{"formula": "the gas-phase ion-pair formation e⁻ + InMe(OH2) → In(OH2)⁺ + CH3⁻ + e⁻", "xc": "B2GP-PLYP-D3(BJ)//ωB97X-D3(BJ)", "remark": "not checked against measurements", "thermochemical threshold Eth(0 K) [eV]": 7.30}